Computed values

formula; system; method; remark; result
methylated amorphous SiO2 (a model of SiOCH), with 2.8 Si-CH3 and 1.4 OH per nm²; "reaction O-H* + MoO2Cl2 → O-MoO2Cl* + HCl at a full inhibitor layer of trimethoxy(propyl)silane (bound by Si(nPr)(OMe)3 + H* → SiC5H13O2* + CH4O; 0.7 per nm²), 1.45 nm² cell, gas at 10 Pa"; transition-state theory on ωB97M-V//r2SCAN+rVV10; "not checked against measurements; one patch of a glass that a learned potential made; the slab may have a lower form; with estimated vibrations"; "log10(r_net / s⁻¹) per site at 250 °C, competing reactions neglected -7.5; log10(r_net / s⁻¹) per site at 400 °C, competing reactions neglected -5.9; log10(r_net / s⁻¹) per site at 550 °C, competing reactions neglected -4.8"
amorphous Al2O3 with 7.2 OH per nm²; "reaction [C6H6N]* + MoOF4 → F* + [C6H6N]MoOF3 at a full inhibitor layer of aniline (bound by aniline + OH* → C6H6N* + H2O; 4.5 per nm²), 1.11 nm² cell, gas at 10 Pa"; transition-state theory on rev-vdW-DF2//r2SCAN+rVV10; "not checked against measurements; from a constrained structure, not a true saddle; in the adsorbed product the ligand only bridges to the surface; one patch of a glass that a learned potential made; the slab has a lower form; the top may be a constrained point on the way into the layer; with estimated vibrations"; "log10(r_net / s⁻¹) per site at 250 °C, competing reactions neglected -6.8; log10(r_net / s⁻¹) per site at 400 °C, competing reactions neglected -5.3; log10(r_net / s⁻¹) per site at 550 °C, competing reactions neglected -4.3"
a-Si3N4 with an areal density of 4.3 per nm² for NH2 and 4.3 per nm² for NH; "reaction N-H* + Ru(PhEt)(Et-chd) → N-Ru(Et-chd)(PhEt·H)* (Ru(PhEt)(Et-chd) = (1-ethyl-1,4-cyclohexadiene)(ethylbenzene)ruthenium) at a full inhibitor layer of acetylacetone (enol) (bound by Hacac + NH2* → C5H7O2* + NH3; 3.4 per nm²), surface cell area 1.16 nm², p = 10 Pa"; transition-state theory on rev-vdW-DF2//r2SCAN+rVV10; "not checked against measurements; crowded by its periodic images; from a constrained structure, not a true saddle; its edge-sharing tetrahedra may be unusually reactive; one patch of a glass that a learned potential made; the final products' energy is unknown; the slab has a lower form; with estimated vibrations"; "log10(r_net / s⁻¹) per site at 150 °C, competing reactions neglected -90.6; log10(r_net / s⁻¹) per site at 250 °C, competing reactions neglected -73.8; log10(r_net / s⁻¹) per site at 350 °C, competing reactions neglected -62.3"
bare W(110); "reaction Hf(NEtMe)4 → C12H31HfN4* + H* (by C-H scission; Hf(NEtMe)4 = tetrakis(ethylmethylamido)hafnium) at a full inhibitor layer of acetylacetone (enol) (bound by Hacac → C5H7O2* + ½ H2; 2.7 per nm²), less one molecule per cell,, 1.48 nm² cell, gas at 10 Pa"; transition-state theory on rev-vdW-DF2//r2SCAN+rVV10; "not checked against measurements; an unconfirmed saddle; assumes that the H is carried off; other bonds change too; with estimated vibrations"; "log10(r_net / s⁻¹) per site at 150 °C, competing reactions neglected -2.9; log10(r_net / s⁻¹) per site at 250 °C, competing reactions neglected -3.7; log10(r_net / s⁻¹) per site at 350 °C, competing reactions neglected -4.3"
clean TiN(100); reaction HfCp(NMe2)3 → Hf(C5H5)(NMe2)2* + NMe2* (HfCp(NMe2)3 = (cyclopentadienyl)tris(dimethylamido)hafnium), surface cell area 1.16 nm², p = 10 Pa; transition-state theory on rev-vdW-DF2//r2SCAN+rVV10; "this method missed its lab check on sticking probabilities; a higher saddle may lie on the way; crowded by its periodic images; the product can fall back, so it assumes a further step that takes 1 s"; "log10(r_net / s⁻¹) per site at 150 °C, competing reactions neglected 1.1; log10(r_net / s⁻¹) per site at 250 °C, competing reactions neglected -2.6; log10(r_net / s⁻¹) per site at 350 °C, competing reactions neglected -5.4; log10(r_net / s⁻¹) per site at 450 °C, competing reactions neglected -7.3"
bare copper(111); "reaction HfCl4 → HfCl3* + Cl* at a full inhibitor layer of methanesulfonic acid (bound by MeSO3H → CH3SO3* + ½ H2; 5.4 per nm²), surface cell area 1.48 nm², p = 10 Pa"; transition-state theory on rev-vdW-DF2//r2SCAN+rVV10; "not checked against measurements; an inhibitor lifts off the surface, over an unknown barrier; from a constrained structure, not a true saddle; includes a rearrangement of the surface; the inhibitors move aside, over an unknown barrier; the reference layer relaxed to a lower form; the top may be a constrained point on the way into the layer; with estimated vibrations"; "log10(r_net / s⁻¹) per site at 150 °C, competing reactions neglected 4.2; log10(r_net / s⁻¹) per site at 250 °C, competing reactions neglected 4.0; log10(r_net / s⁻¹) per site at 350 °C, competing reactions neglected 2.0"
bare molybdenum(110); "reaction MoCp2H2 → C10H11Mo* + H* (by C-H scission; MoCp2H2 = bis(cyclopentadienyl)dihydridomolybdenum) at a full inhibitor layer of butanethiol (bound by BuSH → C4H9S* + ½ H2; 5.9 per nm²), surface cell area 1.54 nm², p = 10 Pa"; transition-state theory on rev-vdW-DF2//r2SCAN+rVV10; "not checked against measurements; a structure isn't fully relaxed; from a constrained structure, not a true saddle; the final products' energy is unknown; the inhibitors move aside, over an unknown barrier; with estimated vibrations"; "log10(r_net / s⁻¹) per site at 150 °C, competing reactions neglected -56.5; log10(r_net / s⁻¹) per site at 250 °C, competing reactions neglected -46.0; log10(r_net / s⁻¹) per site at 350 °C, competing reactions neglected -38.8"
a-HfO2 (6.7 OH/nm²); "reaction O-H* + HfCp(NMe2)3 → O-Hf(C5H5)(NMe2)2* + HNMe2 (HfCp(NMe2)3 = (cyclopentadienyl)tris(dimethylamido)hafnium) at a full inhibitor layer of 3-hexyne (bound by hexyne + H* → C6H11*; 2.5 per nm²), surface cell area 1.19 nm², p = 10 Pa"; transition-state theory on ωB97M-V//r2SCAN+rVV10; "not checked against measurements; a surface atom is drawn up, over an unknown barrier; an unconfirmed saddle; one patch of a glass that a learned potential made; with estimated vibrations"; "log10(r_net / s⁻¹) per site at 150 °C, competing reactions neglected -22.9; log10(r_net / s⁻¹) per site at 250 °C, competing reactions neglected -19.9; log10(r_net / s⁻¹) per site at 350 °C, competing reactions neglected -17.8"